dielectric-dependent r2SCAN hybrid on r2SCAN geometries predicts that interstitial F at the P core of the 30° Shockley partial in InP [F-43m] (Burgers vector 1/6⟨112⟩, line along ⟨110⟩, glide plane (111), core structure: glide set, with its core atoms paired along the line, one defect per 16.7 Å of line) (remark: the same calculation in r2SCAN missed its lab check in Si; includes the potential of a charged line, which depends on the cell) has a binding energy to the dislocation (positive if they attract, charge -1) of 0.77 eV.
HSE06 on r2SCAN geometries gives substitutional Hf on the Si site at a perfect screw dislocation in cubic Si [#227] (Burgers vector 1/2⟨110⟩, line along ⟨110⟩, core structure: glide set, reconstructed with a double period, one defect per 15.4 Å of line) (remark: the same calculation in r2SCAN missed its lab check) a binding energy to the dislocation (positive if they attract, Fermi level 0.22 eV above the valence band) of 1.72 eV and a binding energy to the dislocation (positive if they attract, Fermi level 0.95 eV above the valence band) of 1.72 eV.
dielectric-dependent r2SCAN hybrid on r2SCAN geometries gives fluorine interstitial at the As-core Lomer edge dislocation in cubic GaAs [#216] (Burgers vector 1/2⟨110⟩, line along ⟨110⟩, glide plane (001), core structure: 5/7 ring, one defect per 16.0 Å of line) (remark: the same calculation in r2SCAN missed its lab check in Si; includes the potential of a charged line, which depends on the cell; the crystal between the cell's cores is strongly sheared) a binding energy to the dislocation (positive if they attract, charge -1) of 1.43 eV.
HSE06 on r2SCAN geometries gives Si_P substitutional defect at a 30° Shockley partial with Ga core in cubic GaP [#216] (Burgers vector 1/6⟨112⟩, line along ⟨110⟩, glide plane (111), core structure: glide set, with its core atoms paired along the line, one defect per 15.4 Å of line) (remark: the same calculation in r2SCAN missed its lab check in Si; includes the potential of a charged line, which depends on the cell) a binding energy to the dislocation (positive if they attract, charge -1) of 0.15 eV.
dielectric-dependent r2SCAN hybrid on r2SCAN geometries gives substitutional W on the Si site at the Si-core 90° Shockley partial in the basal plane of hexagonal SiC [#186] (4H polytype, Burgers vector 1/3⟨1-100⟩, line along ⟨11-20⟩, glide plane (0001), core structure: glide set, with the single-period reconstruction, one defect per 12.3 Å of line) (remark: the same calculation in r2SCAN missed its lab check in Si) a binding energy to the dislocation (positive if they attract, Fermi level at mid-gap, charge 0 at the core and +1 in the bulk) of 1.13 eV.
r2SCAN on PBEsol geometries predicts that substitutional W on the Ta site at the 1/2⟨111⟩ 71° mixed dislocation in cubic Ta [#229] (Burgers vector b = 1/2⟨111⟩, ξ = ⟨111⟩, glide on (110), linear defect density of 1 per 8.5 Å) (remark: this method missed its lab check) has a binding energy to the dislocation (positive if they attract) of 0.09 eV.
HSE06 on r2SCAN geometries gives N on an interstitial site at the Shockley partial with a 90° angle between Burgers vector and dislocation line in cubic Ge [#227] (Burgers vector 1/6⟨112⟩, line along ⟨110⟩, glide plane (111), core structure: glide set, with the double-period reconstruction, one defect per 16.1 Å of line) (remark: the same calculation in r2SCAN missed its lab check in Si; the core shifts or is rebuilt, so it depends on the defects' spacing; an electronic state is unsure) a binding energy to the dislocation (positive if they attract, Fermi level 0.04 eV above the valence band) of 1.42 eV and a binding energy to the dislocation (positive if they attract, Fermi level 0.61 eV above the valence band) of 1.99 eV.
HSE06 on r2SCAN geometries gives Ca on Al's site at the threading edge (a-type) dislocation in AlN [P63mc] (Burgers vector 1/3⟨11-20⟩, line along [0001], glide plane (1-100), core structure: 4 ring, one defect per 10.0 Å of line) (remark: the same calculation in r2SCAN missed its lab check in Si; the clean core has a lower form, which was corrected for) a binding energy to the dislocation (positive if they attract, charge -1) of 3.61 eV and a binding energy to the dislocation (positive if they attract, charge 0) of 3.63 eV.